Calculated properties

| formula | space group | system | functional | mean C–N distance (defect C to 3 N neighbours) [Å] |
|---|---|---|---|---|
| beta-trisilicon tetranitride | P6<sub>3</sub>/m, No. 176 | C interstitial, charge +4, Cs symmetry | RPBE at r2SCAN's lattice | 1.371 |